First-principles data

compound; system; method; remark; energy of the heaped or upright form less the flat-lying form [eV]
a 4-atom Ni cluster on bare TiN(111), ending in Ti; unreacted with the surface; GGA-PBEsol; "the same calculation in r2SCAN+rVV10 missed its lab check; the slab's magnetism may be an artefact"; 1.81